First-principles data

GGA-PBEsol run on orthorhombic tridymite (SiO2) in C2221, No. 20, (110)-oriented surface, 4.4 Å film finished: ionization potential = 8.39 eV; vs observed: SiO2 (amorphous): ionisation energy = 9.4 eV